formula & space group & case & method & static dielectric constant used in AMSET & effective polar-optical-phonon (POP) energy [meV] \\
\hline
WTe2 & R3m & - & phonons at Γ and the response to a field (r2SCAN+rVV10) & 15.0 & 27 \\
rhombohedral HfGeO3 & R-3, #148 & - & phonons at Γ and the response to a field (r2SCAN+rVV10) & 17.5 & 74 \\
hexagonal antiperovskite Ba3BiN & - & temperature: 600, bands: hse06, carriers: holes, doping: 19 & phonons at Γ and the response to a field (r2SCAN) & 34.5 & 20 \\
monoclinic ordered MgSn0.5Ge0.5N2 & Pc, #7 & temperature: 300, bands: hse06, carriers: electrons, doping: 19 & phonons at Γ and the response to a field (r2SCAN) & 9.2 & 84 \\
orthorhombic Na3Cd2Cl7 & Cmc2_1, #36 & - & phonons at Γ and the response to a field (r2SCAN) & 9.8 & 22 \\
rhombohedral ordered Cd0.5Zn0.5Se0.5S0.5 & R3m, #160 & - & phonons at Γ and the response to a field (r2SCAN+rVV10) & 9.7 & 33 \\
CdZn2Se3 & Cc & - & phonons at Γ and the response to a field (r2SCAN+rVV10) & 9.6 & 28 \\
rhombohedral aluminum monosulfide & R3m, #160 & - & phonons at Γ and the response to a field (r2SCAN) & 6.8 & 55 \\
Y3ScO6 & R3 & temperature: 600, bands: hse06, carriers: holes, doping: 19 & phonons at Γ and the response to a field (r2SCAN+rVV10) & 15.9 & 76 \\
tetragonal ordered Mg0.5Hg0.5Te & I-42d, #122 & temperature: 900, bands: hse06, carriers: electrons, doping: 19 & phonons at Γ and the response to a field (r2SCAN) & 13.2 & 13 \\
orthorhombic BaIn2Sb4 & Pnma, #62 & temperature: 900, bands: hse06, carriers: holes, doping: 19 & phonons at Γ and the response to a field (r2SCAN) & 34.3 & 14 \\
tetragonal AgBe2AlTe4 & I-42m, #121 & - & phonons at Γ and the response to a field (r2SCAN+rVV10) & 9.2 & 45 \\
tetragonal Al2SbSe4 & P4/nnc, #126 & - & phonons at Γ and the response to a field (r2SCAN+rVV10) & 18.6 & 25 \\
monoclinic ordered CdSnAs0.5P1.5 & C2, #5 & - & phonons at Γ and the response to a field (r2SCAN+rVV10) & 14.0 & 35 \\
tetragonal ordered Mg0.25Zn0.75Se & I-42m, #121 & - & phonons at Γ and the response to a field (r2SCAN) & 8.7 & 32 \\
NbSe2Br2 & P-1 & - & phonons at Γ and the response to a field (r2SCAN+rVV10) & 7.3 & 22 \\
tetragonal ordered AgIn0.5Al0.5Se2 & I-4, #82 & - & phonons at Γ and the response to a field (r2SCAN+rVV10) & 9.6 & 24 \\
orthorhombic ScSbS3 & Pnma, #62 & temperature: 900, bands: hse06, carriers: holes, doping: 19 & phonons at Γ and the response to a field (r2SCAN+rVV10) & 25.2 & 29 \\
cubic Zn3BeTe4 & P-43m, #215 & - & phonons at Γ and the response to a field (r2SCAN+rVV10) & 9.8 & 28 \\
orthorhombic La(CN2)F & Cmcm, #63 & - & phonons at Γ and the response to a field (r2SCAN) & 14.5 & 47 \\
rhombohedral CdAlSbTe & R3m, #160 & - & phonons at Γ and the response to a field (r2SCAN+rVV10) & 11.2 & 23 \\
orthorhombic ordered Ga0.5Al0.5N & Pna2_1, #33 & temperature: 600, bands: hse06, carriers: holes, doping: 19 & phonons at Γ and the response to a field (r2SCAN) & 9.0 & 99 \\
tetragonal ordered Mg0.25Cd0.25Zn0.5Te & I-4, #82 & temperature: 900, bands: hse06, carriers: holes, doping: 19 & phonons at Γ and the response to a field (r2SCAN) & 9.7 & 24 \\
tetragonal ScIn3S6 & I4_1/amd, #141 & temperature: 900, bands: hse06, carriers: holes, doping: 19 & phonons at Γ and the response to a field (r2SCAN+rVV10) & 13.0 & 38 \\
monoclinic CuCdGaS3 & Cm, #8 & - & phonons at Γ and the response to a field (r2SCAN+rVV10) & 10.1 & 35 \\
tetragonal Ag2ZnSiTe4 & I-4, #82 & temperature: 600, bands: hse06, carriers: holes, doping: 19 & phonons at Γ and the response to a field (r2SCAN+rVV10) & 11.1 & 22 \\
Zr2N2S & P63/mmc & - & phonons at Γ and the response to a field (r2SCAN+rVV10) & 21.2 & 67 \\
MgHg3Te4 & P-43m & - & phonons at Γ and the response to a field (r2SCAN+rVV10) & 18.0 & 11 \\
rhombohedral MgSb2Te4 & R-3m, #166 & - & phonons at Γ and the response to a field (r2SCAN+rVV10) & 72.3 & 19 \\
zinc-blende aluminum phosphide & - & - & phonons at Γ and the response to a field (r2SCAN+rVV10) & 9.5 & 62 \\
orthorhombic CdGaSbS & Pmn2_1, #31 & temperature: 600, bands: hse06, carriers: holes, doping: 19 & phonons at Γ and the response to a field (r2SCAN+rVV10) & 12.4 & 32 \\
monoclinic Cu2CdSiTe2Se2 & C2, #5 & temperature: 300, bands: hse06, carriers: holes, doping: 19 & phonons at Γ and the response to a field (r2SCAN) & 12.1 & 21 \\